Simulation summary

bond-breaking step MoF6* → MoF5* + F* on hydrogen-precovered molybdenum (110), 10.7 H nm⁻², slab area 1.12 × 10⁻¹⁴ cm² per cell / harmonic transition-state theory on r2SCAN+rVV10//rev-vdW-DF2 (remark: the same calculation in rev-vdW-DF2 missed its lab check on clean surfaces' barriers; the barrier may be too low, as DFT didn't follow the whole path; no saddle was found on the path; may be too fast, as any rise to the separated fragments isn't counted) / decadic logarithm of the reactive sticking coefficient at 300 °C in the absence of blocking by the layer: 0.0
reaction Ru(EtCp)(dmpd)* → Ru(dmpd)* + (EtCp)* on Ru(0001) precovered with 0.6 (EtCp) per nm², 1.59 nm² cell, dmpd: 2,4-dimethylpentadienyl / harmonic transition-state theory on RPBE//rev-vdW-DF2 (remark: any barrier to entering the layer is left out; DFT didn't follow the whole path; the saddle is mainly another motion than the bond's breaking; may be too fast, as any rise to the separated fragments isn't counted) / decadic logarithm of the reactive sticking coefficient at 300 °C in the absence of blocking by the layer: -23.8
the reaction Mo(N(CH3)2)4* → Mo(N(CH3)2)3* + N(CH3)2* on Si-terminated tetragonal MoSi2(112) precovered with 3.6 N(CH3)2 per nm², 1.65 nm² cell / harmonic transition-state theory on RPBE//rev-vdW-DF2 (remark: DFT didn't follow the whole path; may be too fast, as any rise to the separated fragments isn't counted) / decadic logarithm of the reactive sticking coefficient at 300 °C in the absence of blocking by the layer: -77.0
reaction Cu(acac)2* → Cu(acac)* + acac* on Al-terminated θ-CuAl2(001) precovered with 2.7 C2H5 per nm², 1.83 nm² cell, acac: acetylacetonate / harmonic transition-state theory on rev-vdW-DF2 (remark: this method missed its lab check on clean surfaces' barriers; the saddle has no imaginary mode on a rigid slab; the surface itself rearranges; may be too fast, as any rise to the separated fragments isn't counted) / decadic logarithm of the reactive sticking coefficient at 300 °C in the absence of blocking by the layer: 0.0
O2(ads) → 2 O(ads) on acac-covered Rh(111) (1.9 ligands nm⁻²), 1.57 nm² cell, acac: acetylacetonate / harmonic transition-state theory on RPBE//rev-vdW-DF2 (remark: any barrier to entering the layer is left out) / decadic logarithm of the reactive sticking coefficient at 300 °C in the absence of blocking by the layer: 0.0
bond-breaking step CH3CH2OH* → CH3CH2O* + H* on fluorine-precovered iridium (111), 11.6 F nm⁻², slab area 1.03 × 10⁻¹⁴ cm² per cell / harmonic transition-state theory on rev-vdW-DF2 (remark: this method missed its lab check on clean surfaces' barriers; any barrier to entering the layer is left out) / decadic logarithm of the reactive sticking coefficient at 300 °C in the absence of blocking by the layer: 0.0